Calculated properties

formula  space group  system  functional  remark  log₁₀ c_v for 50% H trapping at 100 °C (c_v in vacancies per host atom)  log₁₀ c_v for 50% H trapping at 400 °C (c_v in vacancies per host atom)  log₁₀ c_v for 50% H trapping at 800 °C (c_v in vacancies per host atom)
MoN  Pnma, no. 62  H bound to the Mo vacancy  r²SCAN  not checked against measurements  -21.4  -12.1  -7.7